Computed values

1. Hf2Pt2GaBi (space group I-42d): PET-MAD-S 1.6 (machine-learned potential) min. optical phonon freq. at Γ (imag. as negative) 74.61 cm⁻¹
2. Hf2N2Se (space group Immm, No. 71): SevenNet-l3i5 (machine-learned potential) min. optical phonon freq. at Γ (imag. as negative) 25.63 cm⁻¹
3. AgCoCu2 (space group R3m, No. 160): PET-OMat-S (machine-learned potential) min. optical phonon freq. at Γ (imag. as negative) 62.23 cm⁻¹
4. O6TaTi2 (space group P-31m, No. 162): GGA-PBEsol min. optical phonon freq. at Γ (imag. as negative) 137.0 cm⁻¹
5. Ir4Al (space group I4/m): optPBE-vdW min. optical phonon freq. at Γ (imag. as negative) 117.8 cm⁻¹
6. AuCuIn (space group I4/mmm, No. 139): GGA-PBEsol min. optical phonon freq. at Γ (imag. as negative) 52.18 cm⁻¹
7. In2MgSr2 (space group P4/mbm, No. 127): PET-OMat-S (machine-learned potential) min. optical phonon freq. at Γ (imag. as negative) 30.02 cm⁻¹
8. AlAu2LaZn (space group I-4m2, No. 119): GGA-PBEsol min. optical phonon freq. at Γ (imag. as negative) 49.57 cm⁻¹
9. Al4Ir2LaPd (space group R-3m, No. 166): PET-OMAD-S (machine-learned potential) min. optical phonon freq. at Γ (imag. as negative) 85.14 cm⁻¹
10. NbO6Ta2 (space group P42/mnm, No. 136): MACE-MPA-0 (machine-learned potential) min. optical phonon freq. at Γ (imag. as negative) 12.40 cm⁻¹
11. Cd2Hg3STe4 (space group Cm): Stillinger-Weber (force field) min. optical phonon freq. at Γ (imag. as negative) 37.76 cm⁻¹
12. AsLi2S4Tl (space group I-42m, No. 121): PET-MAD-S 1.6 (machine-learned potential) min. optical phonon freq. at Γ (imag. as negative) 49.74 cm⁻¹
13. FeNiTe (space group P-3m1, No. 164): rVV10 min. optical phonon freq. at Γ (imag. as negative) 66.93 cm⁻¹
14. AlGaS3 (space group Pnma, No. 62): GGA-PBEsol min. optical phonon freq. at Γ (imag. as negative) 35.44 cm⁻¹
15. AsScSe (space group Pnma, No. 62): PET-OMAD-S (machine-learned potential) min. optical phonon freq. at Γ (imag. as negative) 89.35 cm⁻¹
16. Al2Cu4Ni (space group R3m, No. 160): MACE-MPA-0 (machine-learned potential) min. optical phonon freq. at Γ (imag. as negative) 57.43 cm⁻¹
17. CoRh (space group P4mm, No. 99): GGA-PBEsol min. optical phonon freq. at Γ (imag. as negative) 103.2 cm⁻¹
18. GaGeLaZn2 (space group Imm2, No. 44): GGA-PBEsol min. optical phonon freq. at Γ (imag. as negative) 42.63 cm⁻¹
19. Ga3In3SeTe5 (space group Cm, No. 8): PET-OMAD-S+D3(BJ) (machine-learned potential) min. optical phonon freq. at Γ (imag. as negative) 28.01 cm⁻¹
20. Al3CrGe2La3 (space group P-62m, No. 189): GGA-PBEsol min. optical phonon freq. at Γ (imag. as negative) 99.23 cm⁻¹
21. GaHf2Ni4Zn (space group P-3m1, No. 164): GGA-PBEsol min. optical phonon freq. at Γ (imag. as negative) 92.51 cm⁻¹
22. Ti3CuZn2 (space group P4/mmm): PET-OMat-S (machine-learned potential) min. optical phonon freq. at Γ (imag. as negative) 101.3 cm⁻¹
23. PbSn5Te6 (space group C2/m, No. 12): PET-OMat-S (machine-learned potential) min. optical phonon freq. at Γ (imag. as negative) -31.68 cm⁻¹
24. Ti3TaGa2C2 (space group P3m1): GGA-PBEsol min. optical phonon freq. at Γ (imag. as negative) 81.21 cm⁻¹